Calculated properties

1. Si40O70 model of amorphous SiOₓ with x = 1.75, reaction Si-Si + HCl → Si-Cl + H-Si of one molecule with one Si-Si bond, bond length 2.3 Å (site chosen for a low product energy), attacked Si bonded to 3 O and 1 Si, leaving Si bonded to 3 O and 1 Si, angles to the bond 110°, 110° and 111°: rev-vdW-DF2 on r2SCAN+rVV10 geometries (remark: the same calculation in r2SCAN+rVV10 missed its lab check on reaction energies; the glass is a bond-switching model) E(product) − E(empty glass) − E(free molecule) -0.72 eV
2. CH3F* dissociation to CH3* + F* at the (100) surface of rhodium: rev-vdW-DF2 (remark: not checked against measurements) reaction energy at infinite separation of the adsorbed species -0.75 eV
3. CH3CH2I* → CH3CHI* + H* on Ru(0001) precovered with 2.0 CH2CHCHCH2/nm², 1.02 nm² of surface per periodic cell: optB88-vdW//rev-vdW-DF2 (remark: not checked against measurements; an adsorbed state may be short-lived) reaction energy at infinite separation of the adsorbed species 1.50 eV
4. AlHI* → AlH* + I* on η2-CuAl(001) (Al/Cu-terminated, axis convention b < c < a): r2SCAN+rVV10//rev-vdW-DF2 (remark: this method puts whole depositions too far uphill) reaction energy at infinite separation of the adsorbed species -0.02 eV
5. CCHCC(O)CH2CH2CC* dissociation into CCCH2CH2CO* and CCHC* on Ir(100): r2SCAN+rVV10//rev-vdW-DF2 (remark: not checked against measurements) reaction energy at infinite separation of the adsorbed species 0.17 eV
6. α-cristobalite SiO2(101) surface with 4.9 single silanol groups/nm², reaction O-AlMe(OiPr)* + N2H4 → O-Al(OiPr)(NHNH2)* + CH4 (co-reactant's ligand exchange; following O-H* + AlMe2(OiPr) → O-AlMe(OiPr)* + CH4; the grafted Al is bonded to one O and one OH of the surface), calculated in a cell of 1.63 square nanometers: HSE06-D3(BJ)//r2SCAN+rVV10 (remark: not checked against measurements) reaction energy from separated reactants to separated products -0.61 eV, overall reaction energy at the most favourable site found (isolated reactants → isolated products) -1.08 eV, reaction energy ΔE from non-interacting reactants to adsorbed products, desorption not included -0.79 eV, gaseous product desorption energy 0.18 eV
7. surface reaction AlCl2_ads → AlCl_ads + Cl_ads on RuAl(110), Al/Ru termination: rev-vdW-DF2 (remark: this method puts whole depositions too far uphill) reaction energy at infinite separation of the adsorbed species -0.18 eV
8. (100) germanium with a 2×1 dimer reconstruction and every dimer atom singly Br-terminated, etch step (*Ge)GeBr3 + HBr(g) → *GeH + GeBr4(g) (HBr breaking the last Ge-Ge back bond; once the site has reacted with 2 Br2), computational cell spanning 1.28 nm² in the surface plane: RPBE//r2SCAN+rVV10 (remark: not checked against measurements; includes the strain of a crowded layer; may include the relief of strain in an etched pit; other bonds change too) reaction energy from separated reactants to separated products -3.93 eV, adsorbed product complex energy with respect to the isolated reactants -3.82 eV, desorption energy of the gas-phase product -0.11 eV